the Ruddlesden-Popper phase Ca₂HfO₄ (stress-free, space group Pbca, the ideal Ruddlesden-Popper cell's axes a ≤ b) was studied in r2SCAN+rVV10 (remark: this method missed its lab check), where its frequency of the soft mode polarized along a equals 100 cm-1, its wavenumber of the soft transverse optical phonon polarised along b equals 100 cm-1, its frequency of the c-polarised soft phonon equals 190 cm-1, its soft-mode fraction of the ionic dielectric constant along a equals 0.11, its soft-mode fraction of the ionic dielectric constant along b equals 0.11 and its soft-mode fraction of the ionic dielectric tensor component ε_ion,cc equals 0.21.
Within r2SCAN+rVV10, a rutile TiO₂/SiO₂ (100) superlattice (1 and 1 cation planes in turn, stress-free, space group Cmmm, the ideal rutile cell's axes) (remark: this method missed its lab check; undoped rutile TiO2 comes out much too soft) is found to have a frequency of the soft mode polarized along a of 261 cm-1, a wavenumber of the soft transverse optical phonon polarised along b of 261 cm-1, a frequency of the c-polarised soft phonon of 129 cm-1, a soft-mode fraction of the ionic dielectric constant along a of 0.59, a soft-mode fraction of the ionic dielectric constant along b of 0.59 and a soft-mode fraction of the ionic dielectric tensor component ε_ion,cc of 0.89.
rutile-phase TiO₂ with 1 substitutional Ge on the Ti sublattice per 8-formula-unit supercell ((110) film at +2% biaxial strain, space group Cm, the ideal rutile cell's axes a ≤ b) was studied in PBEsol (remark: the same calculation in r2SCAN+rVV10 missed its lab check; functionals disagree on whether it's polar; for one orientation of the dopants; the soft mode is very sensitive to the pseudopotentials; the cell is polar, so this may be a frozen ferroelectric's response; r2SCAN+rVV10 missed a lab check of how strain shifts anatase's soft mode; undoped rutile TiO2 comes out much too soft), where its frequency of the soft mode polarized along a equals 35 cm-1, its wavenumber of the soft transverse optical phonon polarised along b equals 35 cm-1, its frequency of the c-polarised soft phonon equals 46 cm-1, its soft-mode fraction of the ionic dielectric constant along a equals 0.33, its soft-mode fraction of the ionic dielectric constant along b equals 0.33 and its soft-mode fraction of the ionic dielectric tensor component ε_ion,cc equals 0.12.
Within r2SCAN+rVV10, anatase TiO2 with 1 Y for Ti and 1 interstitial Li in 8 formula units (lowest arrangement found, stress-free, space group P1, the ideal anatase cell's axes a ≤ b) (remark: this method missed its lab check; functionals give different space groups; the cell is polar, so this may be a frozen ferroelectric's response) is found to have a frequency of the soft mode polarized along a of 256 cm-1, a wavenumber of the soft transverse optical phonon polarised along b of 106 cm-1, a frequency of the c-polarised soft phonon of 282 cm-1, a soft-mode fraction of the ionic dielectric constant along a of 0.26, a soft-mode fraction of the ionic dielectric constant along b of 0.18 and a soft-mode fraction of the ionic dielectric tensor component ε_ion,cc of 0.14.
Within LDA, the perovskite compound CaHfO₃ ((001) film, +3% epitaxial strain, P21/m structure, pseudocubic cell with a ≤ b) (remark: the same calculation in r2SCAN+rVV10 missed its lab check; r2SCAN+rVV10 missed a lab check of how strain shifts anatase's soft mode) is found to have a frequency of the soft mode polarized along a of 96 cm-1, a wavenumber of the soft transverse optical phonon polarised along b of 56 cm-1, a frequency of the c-polarised soft phonon of 159 cm-1, a soft-mode fraction of the ionic dielectric constant along a of 0.38, a soft-mode fraction of the ionic dielectric constant along b of 0.78 and a soft-mode fraction of the ionic dielectric tensor component ε_ion,cc of 0.17.
Within PBEsol, Ti-site-substituted SrTiO₃ in the perovskite structure (2 Sn per 8 f.u.) (Cc (No. 9), one stress-free SQS cell, pseudocubic setting with a ≤ b ≤ c) (remark: the same calculation in r2SCAN+rVV10 missed its lab check; the cell is polar, so this may be a frozen ferroelectric's response; omits the quantum motion that keeps real SrTiO3 non-polar) is found to have a frequency of the soft mode polarized along a of 125 cm-1, a wavenumber of the soft transverse optical phonon polarised along b of 40 cm-1, a frequency of the c-polarised soft phonon of 40 cm-1, a soft-mode fraction of the ionic dielectric constant along a of 0.15, a soft-mode fraction of the ionic dielectric constant along b of 0.34 and a soft-mode fraction of the ionic dielectric tensor component ε_ion,cc of 0.34.
Sr-site-substituted SrZrO₃ in the perovskite structure (6 Ba per 8 f.u.) (stress-free crystal modeled by one SQS with P21/m symmetry, pseudocubic lattice constants a ≤ b ≤ c) was studied in PBEsol (remark: the same calculation in r2SCAN+rVV10 missed its lab check), where its frequency of the soft mode polarized along a equals 72 cm-1, its wavenumber of the soft transverse optical phonon polarised along b equals 78 cm-1, its frequency of the c-polarised soft phonon equals 110 cm-1, its soft-mode fraction of the ionic dielectric constant along a equals 0.18, its soft-mode fraction of the ionic dielectric constant along b equals 0.13 and its soft-mode fraction of the ionic dielectric tensor component ε_ion,cc equals 0.11.
a rutile TiO₂/HfO₂ (100) superlattice (P2 structure, 3/3 cation layers per period, no external stress, axes as in undistorted rutile) was studied in r2SCAN+rVV10 (remark: this method missed its lab check; the cell is polar, so this may be a frozen ferroelectric's response; undoped rutile TiO2 comes out much too soft), where its frequency of the soft mode polarized along a equals 214 cm-1, its wavenumber of the soft transverse optical phonon polarised along b equals 195 cm-1, its frequency of the c-polarised soft phonon equals 267 cm-1, its soft-mode fraction of the ionic dielectric constant along a equals 0.34, its soft-mode fraction of the ionic dielectric constant along b equals 0.67 and its soft-mode fraction of the ionic dielectric tensor component ε_ion,cc equals 0.53.